compound & case & functional & remark & mean cation–N bond length for 4-coordinate N on the positively polarized surface [Å] & average q_Bader of N bound to 4 cations (P+ face) [e] & mean distance from NH2 to its 2 neighboring cations at the surface with positive polarization charge [Å] & average Bader charge qB of NH2 bridging 2 cations on the positively polarised face [e] \\
\hline
freestanding GaN thin film with (0001) orientation and 6 cation layers derived from the wurtzite structure (P63mc) & 2×2 slab, positive and negative faces covered with NH2⁻ and H⁺, respectively, at 1 per 35 Å² each & r2SCAN+rVV10 & not checked against measurements; without spin, though a triplet is lower in r2SCAN+rVV10; it may have no barrier to the lower form; only metastable & 1.97 & -1.59 & 2.09 & -0.57 \\